LiSrWF8 [I-4] by r2SCAN+U → site moments (W) 0.50 μB
NiPd3 [I4/mmm] by r²SCAN → site moments (Ni) 1.16 μB
UNp₄S₁₀ [No. 87] by r²SCAN → site moments (U) 1.83 μB, site moments (Np) 3.00 μB
Rb₂NiBr₆ [No. 225] by r2SCAN+U+rVV10 → site moments (Ni) 1.06 μB, site moments (Br) -0.12 μB
La₃Sc₂Ag₃ [No. 71] by r²SCAN → site moments (Sc) 0.26 μB
CoNiGa₃ [No. 10] by r²SCAN → site moments (Co) 0.26 μB
Am(CN₂)Cl [No. 11] by r²SCAN → site moments (Am) 5.62 μB
K₂MgPuS₄ [No. 10] by r²SCAN → site moments (Pu) 4.04 μB